When a defect pair of substitutional C on the O site and substitutional Ti on the Hf site in m-hafnium(IV) oxide is calculated with DFT-HSE06, the metastable (5+/4+) charge transition level above the VBM is 1.70 eV, the metastable (5+/4+) charge transition level below the CBM is 3.98 eV, the metastable (4+/3+) charge transition level above the VBM is 2.44 eV, the metastable (4+/3+) charge transition level below the CBM is 3.25 eV, the metastable (3+/2+) charge transition level above the VBM is 2.16 eV and the metastable (3+/2+) charge transition level below the CBM is 3.53 eV.